r²SCAN+rVV10 predicts that Sm2Se2S [Pnma] has an incompressibility of 79 GPa.
r2SCAN predicts that intermetallic TbPt2CuGa2 [Cmmm] has an incompressibility of 148 GPa.
r2SCAN predicts that Ni2CuSi4 (nickel copper silicide) [R-3m] has an incompressibility of 152 GPa.
an optimally tuned hybrid (PBE-based) predicts that C4O2S4 [P21/c] has a calculated difference between the minimum direct gap and the fundamental gap with the optimally tuned hybrid functional of 0.02 eV, a short-range HFX fraction αSR (tuned) of 42.5 % and a quadratic spread of the Wannier function used to tune the functional of 6.92 Å².